Q: What does r2SCAN give for interstitial N at the (103)[010] symmetric tilt grain boundary in C11b WSi2 (most stable interstitial site, one solute atom per 1.00 nm²) (remark: not checked against measurements)?
A: The interstitial segregation energy with respect to bulk WSi<sub>2</sub> (negative if segregation is exothermic) is -1.51 eV.

Task: estimate the RPBE result for oxygen incorporated interstitially at the coincidence phase boundary between (110)-oriented tetragonal WSi<sub>2</sub> and Si-terminated, (111)-oriented cubic (3C) SiC (0.71 nm² of interface per solute atom, surface cell ratio 4:9, relative rotation 0.2°, residual SiC strain -1.7% / -2.5%) (remark: not checked against measurements; an idealized interface, with no sites tried inside the SiC).
Answer: E<sub>seg</sub> at the most stable site, relative to a bulk WSi<sub>2</sub> interstitial site (negative = bound) -4.17 eV